Simulation summary

Calculations on the (100) facet of AlPt2CaSi (space group P4/nmm, No. 129) (t_film = 8.3 Å) with HSE06 hybrid DFT yield a density of states within about 0.2 eV of the Fermi level of 0.361 states/eV per atom.
With BEEF-vdW, we obtain for the (001) facet of PdV (space group P4/nmm, No. 129) (t_film = 11.9 Å) (remark: doubtful) a density of states within about 0.2 eV of the Fermi level of 1.419 states/eV per atom.